{"compound": "ordered Zr0.5Ti0.5NI", "space_group": "Pmm2, no. 25", "system": "selenium-for-iodine substitution (Se_I) (3-fold site), 1 out of 8", "method": "rVV10", "remark": "doubtful", "net spin magnetic moment per cell [μB]": 0.036, "largest atomic spin magnetic moment [μB]": 0.013}
{"compound": "ordered In0.4Ga0.4Al0.2P", "space_group": "Cm, no. 8", "system": "ruthenium-for-gallium substitution (Ru_Ga) (site 1 of 2), 1 out of 6", "method": "r2SCAN", "net spin magnetic moment per cell [μB]": 1, "largest atomic spin magnetic moment [μB]": 0.515}
{"compound": "ordered CdS0.75Te0.25", "space_group": "P3m1, no. 156", "system": "arsenic-for-sulfur substitution (As_S) (site 2 of 3), 1 out of 12", "method": "PBEsol", "remark": "doubtful: the moment doesn't fit the electron count, so bands are partly filled on this k-mesh", "net spin magnetic moment per cell [μB]": 0.557, "largest atomic spin magnetic moment [μB]": 0.060}
{"compound": "GeSi5N8", "space_group": "I-4", "system": "C substituting for N (next to 1 Ge and 2 Si), 1 in 16", "method": "PBE", "net spin magnetic moment per cell [μB]": 1, "largest atomic spin magnetic moment [μB]": 0.229}
{"compound": "Li8S3O", "space_group": "Pm-3m", "system": "As substituting for O, 1 in 4", "method": "r2SCAN", "net spin magnetic moment per cell [μB]": 1, "largest atomic spin magnetic moment [μB]": 0.317}
{"compound": "VSn4S5Se5", "space_group": "Cm", "system": "Cl substituting for S (site 5 of 5), 20% Cl", "method": "vdW-DF-cx", "remark": "doubtful: the moment doesn't fit the electron count, so bands are partly filled on this k-mesh", "net spin magnetic moment per cell [μB]": 1.888, "largest atomic spin magnetic moment [μB]": 1.739}
{"compound": "GaAl2B3N6", "space_group": "P3m1", "system": "Ge substituting for B (site 2 of 3), 1 in 12", "method": "PBEsol", "remark": "doubtful", "net spin magnetic moment per cell [μB]": 0.440, "largest atomic spin magnetic moment [μB]": 0.042}
{"compound": "SnGe2N4", "space_group": "Cc, no. 9", "system": "iron-for-germanium substitution (Fe_Ge) (site 2 of 2), 25% Fe substitution", "method": "mBJ", "net spin magnetic moment per cell [μB]": 4, "largest atomic spin magnetic moment [μB]": 3.566}
{"compound": "Cd2ZnS3", "space_group": "Imm2", "system": "P substituting for S (next to 2 Cd and 2 Zn), 1 in 15", "method": "r2SCAN", "net spin magnetic moment per cell [μB]": 1, "largest atomic spin magnetic moment [μB]": 0.275}
{"compound": "zinc-blende GaN", "space_group": "F-43m, no. 216", "system": "neutral vacant nitrogen site (Va_N), supercell of 32 atoms", "method": "r2SCAN", "remark": "doubtful", "net spin magnetic moment per cell [μB]": 0.333, "largest atomic spin magnetic moment [μB]": 0.009}
{"compound": "ordered Ga0.25Al0.75N", "space_group": "P-43m, no. 215", "system": "selenium-for-nitrogen substitution (Se_N), 1 out of 16", "method": "HSEsol", "remark": "doubtful", "net spin magnetic moment per cell [μB]": 0.000, "largest atomic spin magnetic moment [μB]": 0.000}
{"compound": "K2NaGaP2", "space_group": "C2/c, no. 15", "system": "neutral vacant sodium site (Va_Na), supercell of 24 atoms", "method": "PBEsol", "remark": "doubtful", "net spin magnetic moment per cell [μB]": 0.000, "largest atomic spin magnetic moment [μB]": 0.000}
{"compound": "ScBiAl2O6", "space_group": "R3, no. 146", "system": "neutral vacant scandium site (Va_Sc), supercell of 40 atoms", "method": "r2SCAN", "remark": "doubtful: two programs disagree under PBEsol", "net spin magnetic moment per cell [μB]": 3.001}
{"compound": "InGa3Al2N6", "space_group": "P3m1, no. 156", "system": "neutral vacant nitrogen site (Va_N) (site 1 of 6), supercell of 36 atoms", "method": "PBEsol", "remark": "doubtful", "net spin magnetic moment per cell [μB]": 0.006, "largest atomic spin magnetic moment [μB]": 0.001}
{"compound": "BaCO3", "space_group": "C2/m", "system": "B substituting for C, 25% B", "method": "PBE+D3(BJ)", "remark": "doubtful", "net spin magnetic moment per cell [μB]": 0.999, "largest atomic spin magnetic moment [μB]": 0.184}
{"compound": "MoSSe", "space_group": "P3m1, no. 156", "system": "antimony-for-molybdenum substitution (Sb_Mo) (site 1 of 4), 1 out of 12", "method": "LDA", "remark": "doubtful", "net spin magnetic moment per cell [μB]": 0.170, "largest atomic spin magnetic moment [μB]": 0.048}
{"compound": "RbPb2PBr2", "space_group": "P-6m2, no. 187", "system": "germanium-for-phosphorus substitution (Ge_P), 1 out of 4", "method": "PBEsol", "remark": "doubtful: the moment doesn't fit the electron count, so bands are partly filled on this k-mesh", "net spin magnetic moment per cell [μB]": 0.556, "largest atomic spin magnetic moment [μB]": 0.178}
{"compound": "ordered Mg0.5Zn0.5Se", "space_group": "P3m1, no. 156", "system": "gallium-for-magnesium substitution (Ga_Mg), 11.1% Ga substitution", "method": "r2SCAN", "remark": "doubtful: the moment doesn't fit the electron count, so bands are partly filled on this k-mesh", "net spin magnetic moment per cell [μB]": 0.750, "largest atomic spin magnetic moment [μB]": 0.168}
{"compound": "InGaO3", "space_group": "R-3", "system": "Pb substituting for Ga, 25% Pb", "method": "LDA", "remark": "doubtful", "net spin magnetic moment per cell [μB]": 0.440, "largest atomic spin magnetic moment [μB]": 0.202}
{"compound": "ordered Cd0.25Zn0.75O", "space_group": "Cm, no. 8", "system": "neutral vacant cadmium site (Va_Cd) (site 2 of 2), supercell of 32 atoms", "method": "r2SCAN", "net spin magnetic moment per cell [μB]": 1.97, "largest atomic spin magnetic moment [μB]": 0.406}
{"compound": "Al2In2GaP5", "space_group": "Pm", "system": "neutral Al-on-P antisite (site 6 of 10), 40-atom cell", "method": "r2SCAN", "remark": "doubtful: the moment doesn't fit the electron count, so bands are partly filled on this k-mesh", "net spin magnetic moment per cell [μB]": 0.532, "largest atomic spin magnetic moment [μB]": 0.058}
{"compound": "SiCO4", "space_group": "P21, no. 4", "system": "gallium-for-carbon substitution (Ga_C), 1 out of 4", "method": "PBEsol", "net spin magnetic moment per cell [μB]": 1, "largest atomic spin magnetic moment [μB]": 0.223}
{"compound": "Nb2O5", "space_group": "Pbam, no. 55", "system": "neutral fluorine interstitial (F_i), supercell of 28 atoms", "method": "r²SCAN+rVV10", "net spin magnetic moment per cell [μB]": 1, "largest atomic spin magnetic moment [μB]": 0.733}
{"compound": "Na2TaNbO6", "space_group": "C2", "system": "Hg substituting for Na (site 2 of 2), 16.7% Hg", "method": "rev-vdW-DF2", "net spin magnetic moment per cell [μB]": 1, "largest atomic spin magnetic moment [μB]": 0.370}